Within rev-vdW-DF2, a 3-atom Co cluster on bare Ge(100), with buckled dimers (p(2×2)) (lowest form found, including any reaction with the surface) (remark: the same calculation in r2SCAN+rVV10 missed its lab check; an atom lies within the surface; it reacts with the surface, and a lower structure may well be missing) is found to have an energy per atom relative to the bulk metal of 0.25 eV.
the reaction SiH2I2* → SiH2I* + I* on Ni-terminated δ-Ni2Si(100) (axes b < a < c) precovered with 5.7 I per nm² (supercell area of 1.05 nm²) was studied in rev-vdW-DF2 (remark: this method missed its lab check on clean surfaces' barriers; an adsorbed state may be short-lived; a lower path, on which other bonds change too, may exist), where its activation barrier from the adsorbed reactant equals 0.88 eV and its reverse activation barrier from the separately adsorbed products equals 1.13 eV.
Within r2SCAN+rVV10, Al,H-codoped monoclinic HfO2 (P21/c) with Al on 3.12% of cation sites and H on 1.56% of anion sites (fully relaxed, single Hf31AlO63H SQS) is found to have a density of 9.972 g/cm³ and an effective polar phonon frequency of 353 cm-1.
An O atom (bonded to 4 Ga at 1.87 to 2.14 Å) in amorphous In-Ga-Zn oxide (In:Ga:Zn = 2:3:1) (defect-free, quenched sample 3) was studied in HSE06 on r2SCAN geometries (remark: such values missed their lab check; a learned potential made the glass), where its quadrupole coupling C_Q of ¹⁷O equals 2.69 MHz.
The tantalum-fluorine pair (Ta_Hf–F_O) in Hf1 O4 Zr1 (Pc) (ordered alloy, ground-state structure in each charge state) was studied in hybrid DFT (HSE06) (remark: the pair may not be bound; not checked against measurements), where its relaxation volume (charge +2, Fermi level at the valence band top) equals -1.1 Å³, its relaxation volume (charge +2, Fermi level at the conduction band bottom) equals 2.4 Å³, its slope of the formation energy with tensile biaxial strain in the (001) plane (charge +2, Fermi level at the valence band top) equals 4 meV/% and its slope of the formation energy with tensile strain under uniaxial stress along [100] (charge +2, Fermi level at the valence band top) equals -56 meV/%.
Within r2SCAN+rVV10, the band of the O-H stretch of hydrogen-bonded OH bonded to Si (3 modes per cell) at the reacting site before the step O-H* + HfCl4 → O-HfCl3* + HCl on hydroxylated α-quartz SiO2(10-10) with 7.6 vicinal Si–OH per nm² (1.3 nm² surface cell) (remark: such values missed their lab check in r2SCAN+rVV10) is found to have a harmonic wavenumber (intensity-weighted mean) of 3406 cm-1 and a harmonic wavenumber with D in place of H of 2484 cm-1.
Within hybrid DFT (HSE06), a water molecule added to amorphous gallium–zinc oxide (Ga:Zn = 1:2), either intact or as two hydroxyl groups (at a site beside a void where it rests at charge 0 as two hydroxyls, with O bonded to Ga at 1.90 Å, Zn at 2.03 Å, Zn at 2.44 Å, and O bonded to Zn at 1.99 Å, Zn at 2.05 Å, Zn at 2.36 Å, Fermi level at the conduction band minimum, against water vapour) (remark: a learned potential made the glass; not checked against measurements, and a related check on crystals missed; without dispersion; one site in one model) is found to have a formation energy (charge 0) of -0.60 eV.
Germanium substituting for ruthenium in Ru1 Si1 (Pm-3m) was studied in RPBE on r2SCAN geometries (remark: not checked against measurements; may not be converged with the cell's size), where its solution energy (against bulk Ge and bulk Ru) equals 4.64 eV.
Within HSE06 on r2SCAN geometries, an O atom (bonded to 2 Ga and 1 Zn; 2.53 Å from the defect) at an O vacancy (charge 0; the missing O was bonded to 1 In and 2 Ga; nearest metals Ga at 1.5 Å, Ga at 1.8 Å, In at 2.9 Å, In at 2.9 Å and Zn at 3.2 Å) in amorphous In-Ga-Zn oxide (In:Ga:Zn = 1:2:1) (remark: such values missed their lab check; a learned potential made the glass) is found to have a quadrupole coupling C_Q of ¹⁷O of 5.59 MHz.
A C atom (bonded to 2 H, C and Al; one of 3 alike) of intact adsorbed Al(iBu)3 on hydroxylated (0001) surface of α-Al2O3 with a bridging OH density of 15.3 nm⁻² (adsorbate coverage of 0.73 per nm²) was studied in PBEsol ΔSCF on r2SCAN+rVV10 geometries (remark: its lab check passed, but had no case like this), where its core-level C 1s binding energy (from the vacuum level of the adsorbate-free surface, calibrated to one measured line) equals 287.44 eV.
Within HSE06 at r2SCAN's lattice, C on B's site next to Mg on B's site in BN (F-43m) (charge 0, Cs symmetry, atom: the defect's C, with 4 N as neighbours) is found to have a single-atom (Einstein) wavenumber (stiffest axis, with all other atoms held) of 1049 cm-1.
An O atom (bonded to 1 In and 3 Zn; 2.65 Å from the defect) at interstitial H (charge -1; as H on metal; nearest metals Zn at 1.7 Å, Zn at 1.7 Å, Zn at 2.6 Å, Zn at 2.7 Å and Zn at 2.9 Å) in amorphous In-Zn oxide (In:Zn = 1:2) was studied in DFT (r2SCAN) (remark: such values missed their lab check; a learned potential made the glass; usually not the lowest form at this charge; includes a lasting rearrangement of the glass), where its quadrupole coupling C_Q of ¹⁷O equals -1.32 MHz and its field-gradient asymmetry η equals 0.85.